DFT results

With HSE06 hybrid DFT, we obtain for W at a substitutional site (WGe) in diamond-cubic Ge (uncharged, 2 unpaired e⁻) (remark: from a small supercell, whose images affect the defect strongly) a W-Ge bond length (4 nearest Ge atoms) of 2.48 angstrom and a W–Ge bond-stretching stiffness for each of the 4 Ge atoms closest to W of 9.9 eV/Å².